- monoclinic HfO2 [P21/c], S on O's site next to Y on Hf's site, charge 0, spin 1/2, on the O site with 3 Hf at a mean 2.08 Å, about C1 symmetry, nucleus: Hf with 6 O at 2.05 to 2.24 Å and 1 S at 2.44 Å, 2.44 Å from the atom with the most spin: r²SCAN on HSE06 geometries (remark: this charge is never the stable one; the isotropic part lacks core polarization) ¹⁷⁷Hf isotropic hyperfine parameter a_iso 7.61 MHz, ¹⁷⁷Hf anisotropic hyperfine parameter b (A∥ = a + 2b) 2.86 MHz